First-principles data

formula	symmetry	method	volume [Å³/atom]
Ni5Pd6Cu	Immm	r²SCAN	13
SrPt4Ga2Al	R-3m	r²SCAN	18
YCu6Ge2	P4/mmm	r²SCAN	14
TiO(IO3)2	Cmc21	r²SCAN+rVV10	15